formula, space group, functional, remark, result, expt.
GaAs0.625Sb0.375/GaAs on GaAs(110), -, HSE06 + SOC, -, band offset CBM(GaAs) − CBM(GaAs0.625Sb0.375) -0.0860 eV; band offset VBM(GaAs0.625Sb0.375) − VBM(GaAs) 0.545 eV; theoretical band gap of GaAs0.625Sb0.375 0.846 eV; theoretical band gap of GaAs 1.30 eV, -
BeSe(100) grown on BaTiF6(10-10), -, r²SCAN+rVV10 with HSE06 band edges, -, band offset VBM(BeSe) − VBM(BaTiF6) 5.93 eV; band offset CBM(BeSe) − CBM(BaTiF6) 2.63 eV, -
I4/m Ga2Te5(100) on P42/mnm MgF2(100), -, r²SCAN+rVV10 with HSE06 band edges, -, band offset VBM(Ga2Te5) − VBM(MgF2) 5.51 eV; band offset CBM(Ga2Te5) − CBM(MgF2) -2.63 eV, -
"Li(110)/TaGe2(10-10), fit 2", -, r²SCAN+rVV10, -, ideal work of separation (W_sep) 2.32 J m⁻²; d_min (film–substrate) 2.51 angstrom; contact potential difference -1.38 eV, -
LaSn3(100)/CaTi2O4(001), -, r²SCAN+rVV10, -, ideal work of separation (W_sep) 1.73 J m⁻²; d_min (film–substrate) 2.33 angstrom; contact potential difference 0.516 eV, -
Pa-3 PtAs2(100) on Pnma LaAsTe(101), -, r²SCAN+rVV10 with HSE06 band edges, -, band offset VBM(PtAs2) − VBM(LaAsTe) -0.165 eV; band offset CBM(PtAs2) − CBM(LaAsTe) 0.0950 eV, -
Cu2ZnSiTe4(001) grown on Al4CO4(010), -, r²SCAN+rVV10 with HSE06 band edges, -, band offset VBM(Cu2ZnSiTe4) − VBM(Al4CO4) 4.22 eV; band offset CBM(Cu2ZnSiTe4) − CBM(Al4CO4) -0.112 eV, -
P-3m1 PdTe2(0001) on Ia-3 Y2O3(110), -, r²SCAN+rVV10, -, d_min (film–substrate) 2.02 angstrom; dipole-induced potential shift at the interface 1.20 eV, -
zincblende MgS, -, r²SCAN+rVV10, -, bulk modulus B 61 GPa, MgS (Fm-3m): bulk modulus = 78.9 GPa
TbMg(110)/Si2N2O(110), -, r²SCAN+rVV10, -, d_min (film–substrate) 2.19 angstrom; dipole-induced potential shift at the interface 0.0624 eV, -
Na(111)/NdB6(111), -, r²SCAN+rVV10, -, ideal work of separation (W_sep) 1.01 J m⁻²; d_min (film–substrate) 2.67 angstrom; contact potential difference -1.46 eV, -
I4/mmm ZrH2(101) on I-42d AgAlTe2(110), -, r²SCAN+rVV10, this method failed a lab check: work of separation, ideal work of separation (W_sep) 0.991 J m⁻², -
amorphous SiO2/HfO2 with an oxide layer of 75% In and 25% Po, -, DFT (r2SCAN), a learned potential made the glass, added stack thickness Δt 2.56 angstrom; energy difference ΔE per cation relative to the parent oxide crystal 0.215 eV, -
Ti(0001) on NaCl(001) (rock salt structure), -, r²SCAN+rVV10, this method failed a lab check: a work of adhesion's change between two substrates, separation work 0.630 J m⁻²; interfacial work of adhesion (bounded above by 2γ of the metal) 0.633 J m⁻²; wetting angle 137 deg, -
rhombohedral InSe(0001)/RbHoSe2(0001), -, r²SCAN+rVV10, -, ideal work of separation (W_sep) 0.296 J m⁻²; d_min (film–substrate) 3.63 angstrom; dipole-induced potential shift at the interface 2.77 eV, -
La–InGaP2(001) interface, -, DFT (r2SCAN), -, specific interface energy γi -4.22 J m⁻², -
GaAs(110)/AgGaS2(101), -, r²SCAN+rVV10, -, ideal work of separation (W_sep) 0.649 J m⁻²; d_min (film–substrate) 2.29 angstrom; dipole-induced potential shift at the interface -0.500 eV, -
P63/mmc Ti2AlC(0001) on P-3m1 MgBr2(0001), -, r²SCAN+rVV10, this method failed a lab check: work of separation, ideal work of separation (W_sep) 0.176 J m⁻², -
Pb–GaAs(110) interface, -, r²SCAN with HSE06 band edges, this method failed a lab check: a barrier's change between two contacts on one III–V crystal; this method failed a lab check: a barrier's change between two nitrides or other such compounds on Si or Ge, ΦBn 0.823 eV; ΦBp 0.402 eV, "Pb on GaAs: Schottky barrier for electrons = 0.91 eV (300 K, n-type; average where reported values spread), Schottky barrier for holes = 0.52 eV (single crystal, (100) face, p-type, I-V)"
Pm-3m NiAl(110) on P63/mmc Hf(10-11), -, r²SCAN+rVV10, -, ideal work of separation (W_sep) 3.74 J m⁻²; d_min (film–substrate) 2.47 angstrom; contact potential difference 0.911 eV, -
Pd(100)/Bi2MoO6(100), -, r²SCAN+rVV10, -, d_min (film–substrate) 2.06 angstrom; dipole-induced potential shift at the interface 0.0739 eV, -
Cmcm InVO4(112) on Cmcm TlI(010), -, r²SCAN+rVV10, -, ideal work of separation (W_sep) 0.544 J m⁻²; d_min (film–substrate) 2.55 angstrom; dipole-induced potential shift at the interface 1.62 eV, -
K(110)/SnO2(100), -, r²SCAN+rVV10, -, d_min (film–substrate) 2.53 angstrom; dipole-induced potential shift at the interface -3.48 eV, -
MgF2(100) grown on In2Ge2O7(110), -, r²SCAN+rVV10 with HSE06 band edges, -, band offset VBM(MgF2) − VBM(In2Ge2O7) -2.84 eV; band offset CBM(MgF2) − CBM(In2Ge2O7) 2.91 eV, -
I-42d AgGaS2(110) on Fm-3m CaF2(110), -, r²SCAN+rVV10, -, ideal work of separation (W_sep) 0.549 J m⁻²; d_min (film–substrate) 1.87 angstrom; dipole-induced potential shift at the interface 2.44 eV, -
PbBi2S4(100)/SrF2(111), -, r²SCAN+rVV10, -, ideal work of separation (W_sep) 0.374 J m⁻²; d_min (film–substrate) 2.57 angstrom; dipole-induced potential shift at the interface 0.442 eV, -
double-layer VAgP2S6, -, r²SCAN+rVV10, -, normal stiffness Kn 48.9 GPa/nm; shear stiffness 11.6 GPa/nm; interlayer distance between facing atomic planes 2.82 angstrom, -
C2/m Ga2O3(100) on P-1 Nb2Se9(010), -, r²SCAN+rVV10 with HSE06 band edges, -, band offset VBM(Ga2O3) − VBM(Nb2Se9) -1.88 eV; band offset CBM(Ga2O3) − CBM(Nb2Se9) 0.795 eV, -
MgSi deposited on a-Al2O3, -, r²SCAN with HSE06 band edges, a learned potential made the glass; doubtful, ΦBp 5.00 eV, -
Sc3Al on amorphous HfO2, -, DFT (r2SCAN), a learned potential made the glass; this method failed a lab check: effective work function on HfO₂, effective work function (EWF) 3.37 eV, -
Y2Zn2Te, R-3m, DFT (r2SCAN), -, formation enthalpy -0.90 eV atom⁻¹, -
trigonal Si3N4(10-10)/AlInP2(112) [zincblende (110)], -, r²SCAN+rVV10, -, ideal work of separation (W_sep) 2.14 J m⁻²; d_min (film–substrate) 1.86 angstrom; dipole-induced potential shift at the interface 1.64 eV, -